- orthorhombic (Pca2_1) Hf0.5Zr0.5O2(001) ferroelectric capacitor with Ti-terminated TiN(111) electrodes at zero bias, 8 cation planes thick, ordered alloy, rock-salt TiN strained to fit the film, abrupt single-domain model, polarization counted from cubic fluorite, with 1/2 N added for each outermost cation at its top interface: RPBE on r2SCAN+rVV10 geometries (remark: not checked against measurements; a band edge is near the Fermi level in r2SCAN+rVV10, so carriers may spill into the film; such voltages were far off in lab checks, mostly with the wrong sign) built-in potential at zero displacement field (top minus bottom electron barrier) 0.08 V
- short-circuited Al(111)/wurtzite Al0.67Sc0.33N(0001)/Al(111) capacitor, 8 cation planes thick, ordered alloy with zigzag chains of the rarer cation, fcc Al strained to fit the film, abrupt single-domain model, with 1/3 N added for each outermost cation at its top interface: RPBE on r2SCAN+rVV10 geometries (remark: not checked against measurements; an electrode reconstructed; such voltages were far off in lab checks, mostly with the wrong sign) built-in potential at zero displacement field (top minus bottom electron barrier) -0.13 V
- Mo/o-Hf0.5Zr0.5O2/Mo stack in short circuit ((001)-oriented Pca2_1 film, (110)-oriented metal), 8 cation planes thick, ordered alloy, bcc Mo strained to fit the film, abrupt single-domain model, polarization counted from cubic fluorite, with 1/2 O added and 1/2 H added for each outermost cation at its top interface: r2SCAN+rVV10 (remark: not checked against measurements; such voltages were far off in lab checks, mostly with the wrong sign) built-in potential at zero displacement field (top minus bottom electron barrier) 0.14 V
- zero-bias junction of w-Al0.67Sc0.33N(0001) with Ti-terminated TiN(111) on both sides, 8 cation planes thick, ordered alloy with zigzag chains of the rarer cation, rock-salt TiN strained to fit the film, abrupt single-domain model, with 1/3 N removed for each outermost cation at its top interface: RPBE on r2SCAN+rVV10 geometries (remark: not checked against measurements; the electrode is strained by up to 5.6%; such voltages were far off in lab checks, mostly with the wrong sign) built-in potential at zero displacement field (top minus bottom electron barrier) -0.63 V
- a shorted capacitor of polar (Pca21) Hf0.5Zr0.5O2 (111) between Ru(0001) electrodes, 6 cation planes thick, ordered alloy, hcp Ru strained to fit the film, abrupt single-domain model, polarization counted from cubic fluorite, with Y in place of all the outermost cations and 1/2 O removed for each outermost cation at its top interface: r2SCAN+rVV10 (remark: not checked against measurements; such voltages were far off in lab checks, mostly with the wrong sign) built-in potential at zero displacement field (top minus bottom electron barrier) 0.44 V
- a shorted capacitor of tetragonal (P4mm) BaTiO3 (001) between TiN(001) electrodes, 16 cation planes thick, ending in TiO2 below and BaO above, rock-salt TiN strained to fit the film, abrupt single-domain model: RPBE on r2SCAN+rVV10 geometries (remark: not checked against measurements; the electrode is strained by up to 6.1%; carriers spilled into the film in r2SCAN+rVV10, so barriers and fields reflect a pinned band edge, not the interface; rough, as the potential in the film isn't linear; such voltages were far off in lab checks, mostly with the wrong sign) built-in potential at zero displacement field (top minus bottom electron barrier) -0.29 V
- a shorted capacitor of polar (Pca21) Hf0.5Zr0.5O2 (001) between W(110) electrodes, 8 cation planes thick, ordered alloy, bcc W strained to fit the film, abrupt single-domain model, polarization counted from cubic fluorite, with 1/2 H added for each outermost cation at its top interface: TASK on r2SCAN+rVV10 geometries (remark: not checked against measurements; such voltages were far off in lab checks, mostly with the wrong sign) built-in potential at zero displacement field (top minus bottom electron barrier) 0.04 V
- shorted capacitor of polar (Pca21) Hf0.5Zr0.5O2 (001) on W(110) and under Mo(110), 8 cation planes thick, ordered alloy, bcc W and bcc Mo strained to fit the film, abrupt single-domain model, polarization counted from cubic fluorite: RPBE on r2SCAN+rVV10 geometries (remark: not checked against measurements; sensitive to the k-mesh; such voltages were far off in lab checks, mostly with the wrong sign) built-in potential at zero displacement field (top minus bottom electron barrier) -0.15 V